Computed values

[PBE+SOC] AlBNAs (R3m, no. 160) (remark: doubtful: the gap is so narrow that the bands may be inverted): electron effective mass m* = 0.35 m0
[PBE+D3(BJ)] CuZn2GaS4 (I-42m), +2% uniaxial strain along [001]: electron effective mass m* = 0.16 m0
[PBE] Sr₂HfSnO₆ (I4/m, no. 87): electron effective mass m* = 0.38 m0
[rev-vdW-DF2] SnGeSe2 (Pmc21), +2% uniaxial strain along [100] (remark: doubtful): electron effective mass m* = 0.22 m0